Si(111) with OH chemisorbed on all top-layer Si atoms, one per atom, surface O atom (bonded to 2 H and Si; donating an H bond to Br, donating an H bond to O; 0.1 Å below the adsorbate-free surface's top heavy atom) beside reacted HBr (split into Br (with no bond to the surface) and H (on O)), coverage 0.87 per nm² by r2SCAN+rVV10 (remark: an idealized termination; other products may be lower) -> shortest O–H bond length 0.99 angstrom, maximum O–H bond length 1.08 angstrom, O–Si bond length 1.78 angstrom, H-to-acceptor separation in the H bond donated to oxygen 1.95 angstrom, H-to-acceptor separation in the H bond donated to bromine 1.86 angstrom
bare AlN(10-10), ordered monolayer of the amine C8H19N (R-NH2 → RNH2*, R = octyl) by BEEF-vdW on rev-vdW-DF2 geometries (remark: not checked against measurements; a small difference, which magnifies errors; at one density or more, protons moved, so the layer isn't quite the equation's product) -> ΔE per added molecule (2.59 → 3.24 molecules/nm², ΔE < 0 favorable) -2.7 eV, ΔE per added molecule (3.24 → 4.32 molecules/nm², ΔE < 0 favorable) -2.4 eV
an α-In2Se3-type monolayer of Al2Te3, uniform polarization reversal at fixed lattice, at the transition state by r2SCAN+rVV10 (remark: not checked against measurements) -> closest Al–Te contact around 6-coordinate Al 2.65 angstrom, longest Al–Te contact around Al in 6-fold coordination 3.54 angstrom
paraguanajuatite (bismuth selenide), interstitial Ta atom (Ta_i) by G0W0 from r2SCAN + r2SCAN+rVV10 relaxation energies (remark: a lower state may be missing; spin-orbit coupling matters here, and is left out; less sure for a partly filled d or f shell; an unsure finite-size correction; a charge may not be stable; not converged with the cell's size; not checked against measurements) -> (4+/5+) CTL above the VBM 0.45 eV
N at a subsurface interstitial site of Rh(100), the most weakly bound atom of an adsorbed layer of 10.4 N atoms/nm² (6 per cell), with the others left on the surface, most stable site up to 2.15 Å deep by RPBE on rescaled rev-vdW-DF2 geometries (remark: the same calculation in rev-vdW-DF2 missed its lab check on pure metals; a whole plane shifted sideways, so it may depend on the slab's size; metastable, as a structure with one of the layer's atoms under the surface lies lower; reference state: metastable, as a structure with two adatoms bonded lies lower) -> ΔE vs. N(ads) 0.38 eV
a-In–Ga–Zn–O with cation ratio In:Ga:Zn = 5:1:3, Zn atom (bonded to 4 O; 3.00 Å from the defect) at an O vacancy (charge +2; the missing O was bonded to 2 In and 2 Zn; nearest metals In at 2.1 Å, Zn at 2.4 Å, In at 2.6 Å, Zn at 2.8 Å and Zn at 2.8 Å) by r2SCAN meta-GGA (remark: not checked against measurements; a learned potential made the glass; includes a lasting rearrangement of the glass; without the cell's charged background, about 0.2 eV higher per unit of positive charge; with the core hole its sign may differ) -> initial-state Zn 1s binding energy relative to the average for zinc in the defect-free film -0.16 eV, defect-induced initial-state shift in the Zn 1s binding energy of the same atom -0.04 eV
reaction Pt(CH3)2(cod)* + O* → Pt(cyclo[CH2CH2CHCHCH2CHCHCH])(CH3)2* + OH* on Pt(111), cod: 1,5-cyclooctadiene by RPBE//rev-vdW-DF2 -> ΔE‡ from the separately adsorbed reactants 1.05 eV
the aqueous cleavage of the Si-N bond of Si(NHSiH3)(OH)2-NHSiH3 (a cluster model of silicon nitride) by H2F3⁻, 3 further explicit waters, etchant at 1 mol/L, associative path by ωB97M-V/C-PCM//B3LYP-D4 (remark: this method missed its lab check; the change with temperature is unreliable; ωB97M-V's Si-N barriers are far below those from measured etch rates) -> per-bond log10 TST rate (rate in s⁻¹) for 1 M etchant at T = 80 °C 2.4
bare Cu(111) surface, surface Cu atom (bonded to 9 Cu, and to I of the adsorbate; level with the adsorbate-free surface's top heavy atom; one of 8 alike) beside reacted InI3 (split into In (on Cu) and 3 × I (on Cu)), coverage 1.14 per nm² by PBEsol ΔSCF on r2SCAN+rVV10 geometries (remark: its lab check passed, but had no case like this; other products may be lower) -> Cu 2p3/2 core-level binding energy relative to E_F (calibrated against one experimental peak) 932.70 eV, Cu 2p3/2 core-level shift with respect to the substrate line -0.12 eV
near-interface O_i at the GaN(0001)/Al2O3 interface, 0.0 Å into the GaN from interface 2, the N face, (000-1), of GaN against Al2O3, bonded to 3 Ga at charge +2, bonded to 3 Al at charge -2 by r2SCAN meta-GGA (remark: one site in one model; a metastable level in HSE06; not converged with the cell's size; the same calculation in HSE06 missed its lab check) -> ε(0/-1) − E_VBM, GaN 1.59 eV
zircon-type ZrSiO4, Zr vacancy next to an interstitial H atom (V_Zr–H_i), charge -1, atom: O with 1 O at 1.49 Å, 1 Si at 1.71 Å and 1 Zr at 2.39 Å, 2.3 Å from the defect by PBEsol ΔSCF on r2SCAN geometries (remark: such values missed their lab check; less sure, as charge may have moved towards the hole) -> binding-energy shift of the O 1s photoemission peak from its position in the defect-free material 1.96 eV
V_N defect in the vicinity of the interface between hBN and the WSe2 monolayer, 5.1 Å into the h-BN from interface 1, at a site bonded to 3 B by r2SCAN+rVV10 (remark: one site in one model; shallow levels aren't counted; includes a wider rearrangement of the stack) -> energetically favoured defect charge q throughout the energy gap of single-layer WSe2 1 e
zinc-blende cadmium sulfide, interstitial Ni atom (Ni_i) by DD-RSH-CAM (remark: a lower state may be missing; this method missed its lab check on levels) -> ZPL (h⁺ capture at q = +1) 2.20 eV, reorganization energy for hole capture by the q = +1 defect 0.56 eV, avg. phonon energy (h⁺ capture at q = +1) 27 meV, lower bound on the electron–phonon coupling strength (Huang–Rhys S) for hole capture at defect charge +1 21.1, classical barrier for nonradiative hole capture in charge state +1 1.20 eV, PL band maximum ħω_max for radiative capture of a VBM hole in charge state +1 1.64 eV
palladium interstitial in amorphous Ni50Zr50, relaxed from the largest voids, mean over sites by r2SCAN meta-GGA (remark: this method missed its lab check; a learned potential made the glass; single hops understate the barrier to diffusion) -> lowest single-hop migration barrier 1.00 eV
C-type scandium oxide, Sc vacancy (V_Sc), on the Sc site with 6 O neighbours at a mean 2.12 Å, net spin 0 μB at charge +1 and 1 μB at charge 0 by DD-r2SCAN (remark: the spin is unsure; may be a broken-symmetry spin state; the carrier changes its orbital on the way; from an extrapolated curve; such barriers missed their lab check, and real ones can be far lower) -> E_b,p (classical, CC diagram, q = 0 before capture) 0.02 eV
cubic Y2O3 (space group Ia-3), Co on Y's site, on the Y site with 6 O neighbours at a mean 2.28 Å, net spin 6 μB at charge +2 and 5 μB at charge +1, in a metastable form at charge +1 by r2SCAN meta-GGA (remark: the same atoms are lower as another defect; the spin is unsure; one charge would lose its carrier to a band; from an extrapolated curve; such values missed their lab check) -> relaxation energy in charge state +2, from the equilibrium geometry of charge state +1 0.65 eV, Huang–Rhys factor in charge state +2, starting from the geometry of charge state +1 17
hexagonal molybdenum phosphide (space group No. 187), silver impurity atoms dissolved, rich limits set by the pure elements or spontaneous vacancies, ignoring other compounds by RPBE on r2SCAN geometries (remark: the same calculation in r2SCAN missed its lab check; this route is in doubt) -> equilibrium activation energy Q for diffusion via Mo vacancies in the Mo-rich limit, measured from its lowest-energy site 6.15 eV, activation energy for Mo-vacancy-mediated diffusion at equilibrium under P-rich conditions, referenced to the most stable site 4.31 eV
monoclinic hafnium oxide (space group No. 14), Si substituting for Hf next to Sn substituting for Hf (Si_Hf–Sn_Hf), charge -1, spin 1/2, about C1 symmetry, nucleus: O with 3 Hf at 2.14 to 2.27 Å and 1 Sn at 2.33 Å, 2.33 Å from the atom with the most spin by HSE06 hybrid DFT (remark: this charge is never the stable one) -> integrated p spin density inside the atomic PAW sphere 0.069 electrons
Se-site-doped ZnSe (F-43m) with 6.9×10²⁰ As atoms per cm³ (3.12% of that sublattice), periodic array of neutral dopants, at the undoped r2SCAN lattice, no spin-orbit coupling by r2SCAN meta-GGA (remark: not checked against measurements) -> ratio of free-hole concentration to dopant concentration 1
a-GaZnO (Ga:Zn = 1:5), 17 O atoms (those within 4 Å of the defect) at an O vacancy with one H 2.3 Å away (charge -1; as H on metal; the missing O was bonded to 1 Ga and 3 Zn; the metals nearest to the vacant site are Zn at 1.3 Å, Ga at 1.5 Å, Zn at 2.0 Å, Zn at 2.4 Å and Zn at 3.5 Å) by r2SCAN meta-GGA (remark: not checked against measurements; a learned potential made the glass; metals trap two of the electrons, and in HSE06 such forms are almost never as stable as charge +1; without the cell's charged background, about 0.2 eV higher per unit of positive charge) -> average defect-induced change in the initial-state O 1s binding energy of the same atoms 0.02 eV
wurtzite BeO (space group P63mc), B on Be's site next to interstitial H, charge -2, atom: Be with 3 O at 1.56 to 1.71 Å, 1 B at 1.85 Å and 1 Be at 2.09 Å, 1.9 Å from the defect by HSE06 ΔSCF on r2SCAN geometries (remark: such values missed their lab check, which had only other elements) -> binding-energy shift of the Be 1s photoemission peak from its position in the defect-free material -3.28 eV
iodine-doped 2H-MoSe2 (P63/mmc) at a doping concentration of 2.0×10²¹ cm⁻³ (6.25% of Se sites), bulk layered crystal, periodic array of neutral dopants, at the undoped r2SCAN+rVV10 lattice, no spin-orbit coupling by TASK on r2SCAN+rVV10 geometries (remark: not checked against measurements) -> E_F − E_C (rigid-band approximation, undoped host at the same electron concentration) 0.162 eV, density of states at E_F with the host bands unperturbed and E_F shifted to give the same electron concentration 2e+22 per eV per cm³
orthorhombic Hf0.5Zr0.5O2(100) on amorphous SiO2, O atom (bonded to 2 Hf at 1.99 to 2.66 Å and 1 Zr at 2.02 Å; 2.9 Å from the defect's centre; 3.1 Å into the orthorhombic Hf0.5Zr0.5O2 from the interface) at an O vacancy (charge 0; 4.5 Å into the orthorhombic Hf0.5Zr0.5O2 from the interface) in a stack by HSE06 hybrid DFT (remark: one small model of the interface; the alloy is an ordered stand-in) -> IAO partial charge on O in the ground state -0.76 e
alpha-alumina (space group No. 167), Pt substituting for Al (Pt_Al), net spin 1 μB at charge 0 and 2 μB at charge -1 by r2SCAN meta-GGA (remark: such energies were too low in their lab check) -> vertical emission energy for radiative electron capture at charge state 0 1.49 eV, optical ionization energy (vertical) for electron detrapping from charge -1 4.65 eV, vertical emission energy for radiative capture of a hole by the defect in charge state -1 2.50 eV, vertical optical transition energy for hole ionization at q = 0 5.66 eV
the aqueous cleavage of the Ti-N bond of TiF3-NH2 (a cluster model of the oxidised surface of a nitride of Ti) by H3PO4, 3 further explicit waters, etchant at 1 mol/L, a path on which the metal first binds the new group by r2SCAN-D4/SMD//B3LYP-D4 (remark: this method missed its lab check; includes the metal's uptake of water; the metal may hold too few waters) -> Gibbs energy change ΔG for forming the prereaction complex from the separated reactants at 25 °C -104.1 kJ/mol, Gibbs free energy of the first transition state (Ti-O bond formation) relative to the separated reactants at 25 °C -75.7 kJ/mol, Gibbs free energy of the first intermediate (bond intact, new non-water ligand on the metal) relative to the separated reactants at 25 °C -90.6 kJ/mol, free energy of the hydrogen-transfer transition state TS2 with respect to the isolated reactants at 25 °C -84.0 kJ/mol, relative Gibbs energy ΔG of INT2 (bond uncleaved, incoming non-water group bound to the metal, 25 °C, separated reactants as zero) -122.3 kJ/mol, Gibbs energy of the third activated complex (breaking of the Ti-N bond and transfer of H) minus that of the separated reactants at 25 °C -81.3 kJ/mol
the aqueous conversion of [Hg(C6H5N3)(H2O)5]²⁺ (distorted octahedral, singlet, ligand bound by 1 ring N, protonated at ring N) to [Hg(C6H5N3)(H2O)4]²⁺ (square pyramidal, singlet, ligand bound by 1 ring N, protonated at ring N), balanced by liquid water; ligand, in any protonation state: benzotriazole by r2SCAN-D4/SMD//B3LYP-D4 with no outer waters (remark: not checked against measurements) -> Gibbs energy change under standard-state conditions at 25 °C 0.6 kJ/mol
bare W(110) surface, C atom (bonded to H and 2 C, and to 2 W of the surface) of intact adsorbed tricarbonyl(1,3-cyclohexadiene)ruthenium, coverage 0.88 per nm² by PBEsol ΔSCF on r2SCAN+rVV10 geometries (remark: not checked against measurements; partly dissociated, with a bond stretched by over 18%) -> core-level C 1s binding-energy shift (relative to C bonded to H, 2 C and Ru in gaseous Ru(chd)(CO)3, 1.41, 1.43 and 2.19 Å from its heavy neighbours, after adding the adsorbate-free surface's work function) -1.48 eV
bare RuAl(110) surface, ordered monolayer of the carboxylic acid C12H22O2 (R-COOH → RCOO* + ½ H2, R = undec-10-enyl), 5.32 molecules per nm², 2 per cell by rev-vdW-DF2 (remark: r2SCAN+rVV10's magnetism here may be an artefact) -> N_gauche in the tails 0 per cell, average number of bonds between adsorbate and surface, N_b 2 per molecule, mean d(O_mol–Al_surf) 1.90 angstrom, mean d(O_mol–Ru_surf) 2.13 angstrom
heavily bromine-doped ZnTe (F-43m, 1.1×10²¹ dopant atoms/cm³ on 6.25% of the tellurium sites), periodic array of neutral dopants, at the undoped r2SCAN+rVV10 lattice by r2SCAN meta-GGA (remark: not checked against measurements) -> shift of the Fermi level relative to the conduction band edge due to spin-orbit coupling (rigid-band undoped host, same electron count) -0.004 eV
the reactant complex of the gas-phase ligand exchange MoO2(acac)2 + BH3 → MoH(O)2(acac) + BH2OC(CH3)(CHC(CH3)(O)), singlet; acac: acetylacetonate by PW6B95-D3(BJ)//ωB97X-D3(BJ) (remark: not checked against measurements) -> enthalpy minus the summed enthalpies of the isolated reactants, all at 298 K -88.9 kJ/mol
elementary step NbBr5* → NbBr4* + Br* on the Si termination of NbSi2(10-12) at 16.9 nm⁻² Nb precoverage, 1.53 nm² cell by RPBE//rev-vdW-DF2 (remark: the surface itself rearranges; counts from the reactant's rearranged layer; the layer is metastable; the clean surface was searched harder than the layer; only an estimate, as no saddle converged; the clean surface's value is doubtful) -> TS energy shift, covered minus clean surface, gas-referenced -4.00 eV
Ga2O3 in the amorphous state, Ga atom (bonded to 4 O; 2.55 Å from the defect) at an O vacancy (charge +2; the missing O was bonded to 3 Ga; nearest metals Ga at 2.0 Å, Ga at 2.2 Å, Ga at 2.6 Å, Ga at 3.1 Å and Ga at 3.4 Å) by r2SCAN meta-GGA (remark: not checked against measurements; a learned potential made the glass; without the cell's charged background, about 0.2 eV higher per unit of positive charge; with the core hole its sign may differ) -> initial-state Ga 1s binding energy relative to the average for gallium in the defect-free film 0.57 eV, defect-induced initial-state shift in the Ga 1s binding energy of the same atom 0.68 eV